Calculated properties

The etch step H(g) → H (on its neighbour Si), with the surface's Ge-Si parted (the first reaction of H• near the Ge-Si dimer bond of (*Si)2(*SiF)GeF) on Si₀.₅Ge₀.₅(100)-(2×1) surface, each dimer atom capped by one F (near the site: one Si atom starts bonded to F at 1.59, Ge at 2.38, Ge at 2.39, Ge at 2.46 Å, 1.22 nm² cell) was studied in r2SCAN+rVV10 (remark: its electronic state is in doubt; one random arrangement of the alloy), where its length of the new Si-H bond in the product equals 1.49 Å.